one absorbed water molecule (undissociated or split into a hydroxyl pair) in amorphous InGaZnO4 prepared at a cooling rate of 270 K/ps, at a site beside a void where it rests at charge 0 as two hydroxyls, with O bonded to Ga at 1.85 Å, In at 2.09 Å, and O bonded to Zn at 1.96 Å, Zn at 2.01 Å, Zn at 2.15 Å | DD-PBE0 (remark: a learned potential made the glass; not checked against measurements, and a related check on crystals missed; one site in one model) | energy of two hydroxyls relative to the intact molecule -1.36 eV